DFT results

Q: What does PBEsol give for a (001) slab of Hf2ZnC (space group #63) (d_slab = 6.7 Å)?
A: The density of electronic states g(E) within roughly 0.2 eV on either side of the Fermi level is 0.460 states/eV per atom.

Task: estimate the PET-OMat-S (machine-learned potential) result for Ca3Mg2Ga (space group Cmmm) (remark: without LO-TO splitting).
Answer: highest phonon wavenumber at q = 0 (without LO–TO splitting) 223 cm-1

Task: estimate the MACE-MPA-0 (machine-learned potential) result for Cu4Ge2Te5Se (space group #1).
Answer: G_VRH 16.48 GPa, VRH Young's modulus 43.97 GPa, maximum phonon frequency at Γ (simulation cell) 211.8 cm-1, ΔE_mix vs. Cmc21 Cu2GeSe3 and Cmc21 Cu2GeTe3 0.483 meV atom⁻¹, ν_H 0.334 and longitudinal sound speed in the polycrystalline material 3.391 km s⁻¹

Task: estimate the BEEF-vdW result for a (10-10) slab of Ti5In (space group #189) (d_slab = 17.5 Å) (remark: doubtful: it includes the strain energy of another functional's geometry).
Answer: surface energy σ 2.15 J m-2

Q: What does PBEsol give for Mn4CoTe6 (space group #148)?
A: The density of electronic states g(E) within roughly 0.4 eV on either side of the Fermi level is 0.903 states/eV per atom, the spin polarization around the Fermi energy is -28.05 %, the G_VRH is 35.23 GPa, the VRH Young's modulus is 86.18 GPa, the C11 is 99.95 GPa and the C12 is 37.33 GPa.

Q: What does r2SCAN give for a (001) slab of Co2Ag2Cu3 (space group #12) (d_slab = 11.8 Å)?
A: The magnetic moment is 0.53 μB/atom.

Task: estimate the r2SCAN result for Ir3Ni7 (space group #12).
Answer: smallest interatomic separation 2.503 Å

Task: estimate the HSE06 result for a neutral Sb vacancy (3-fold site) in KV3Sb5 (space group P6/mmm) (27-atom cell, from the pure elements) (remark: doubtful: it includes the strain energy of another functional's geometry).
Answer: formation energy E_f 0.68 eV

Task: estimate the r2SCAN result for a neutral Ni vacancy defect (next to 8 Ni and 4 Pd) in WPdNi6 (space group #123) (simulation box of 32 atoms).
Answer: average outward breathing displacement of the defect's nearest neighbours -0.011 Å and maximum atomic displacement in the host lattice 0.087 Å

Q: What does PBEsol give for a (110) slab of Cs3IrH6 (space group #225) (d_slab = 12.7 Å)?
A: The calculated band gap E_g is 1.85 eV.

Q: What does PBEsol+DMFT give for a neutral Ti vacancy defect in Ti2VO6 (space group #136) (simulation box of 36 atoms)?
A: The largest screened d-shell local moment in the paramagnetic phase is 0.027 Bohr magnetons and the largest unscreened (instantaneous) d-shell local moment is 1.457 Bohr magnetons.

Q: What does HISS give for a film, in (111) orientation, of YbPb3 (thickness ~8 Å, In replacing the outermost Pb atoms) (remark: doubtful)?
A: The work function Φ is 3.66 eV.

Task: estimate the HSE06 result for a (010) slab of strontium metavanadate (space group #12) (d_slab = 5.4 Å) (remark: doubtful: it includes the strain energy of another functional's geometry).
Answer: surface energy σ 0.48 J m-2

Task: estimate the r2SCAN result for CsAcTe2 (space group #166).
Answer: calculated band gap E_g 2.24 eV

Q: What does r2SCAN give for Sr6AgMg (space group #69)?
A: The cell volume per atom is 44.4 Å3/atom.

Q: What does TASK give for the (010) surface of MgPb3S3Se (space group Cm) (10.2 Å film)?
A: The calculated band gap E_g is 1.74 eV.

In the lab, BeO (P63mc) shows a band gap of 10.6 eV.
Q: What does HSE06 give for beryllium oxide (space group #216)?
A: The calculated E_g^dir is 9.588 eV.

Task: estimate the GAM result for a neutral Mg vacancy defect (site 3 of 3) in Mg5In (space group #65) (In-rich case, periodic cell with 36 atoms) (remark: doubtful: it includes the strain energy of another functional's geometry).
Answer: formation energy E_f 1.67 eV

Task: estimate the PBEsol result for RuNi2Cu2Al5 (space group #38).
Answer: θ_D from elastic constants 485.1 K

Task: estimate the PBEsol result for a neutral Zr vacancy defect (site 3 of 4) in HfZr4NbN6 (space group #156) (36-atom supercell, referenced to the pure elements).
Answer: formation energy E_f 2.87 eV

Task: estimate the DD-RSH-CAM result for a Sn-on-Ge substitution in Zn2GeSiN4 (space group #82) (1 out of 4).
Answer: calculated max. energy gap near E_F 4.193 eV and calculated HOMO-LUMO energy gap ΔE_HL 4.193 eV

Task: estimate the r2SCAN result for a Mn-on-vanadium substitution in VCo7 (space group #225) (1 out of 4) (remark: doubtful).
Answer: unit cell dimension a 7.079 Å, mean dopant–neighbour distance over the 12 closest atoms 2.525 Å and relative variation of the volume per atom 0.730 %

Q: What does r2SCAN give for PtNi3Cu2Al4 (space group #156)?
A: The unit cell dimension a is 4.012 Å, the length of lattice vector c is 9.825 Å, the volumetric mass density is 7.348 g/cm^3, the average nearest-neighbour interatomic distance is 2.393 Å and the smallest interatomic separation is 2.336 Å.

Q: What does SevenNet-0 (machine-learned potential) give for SnSi2Ge3 (space group #36)?
A: The E_form is 0.04 eV atom⁻¹.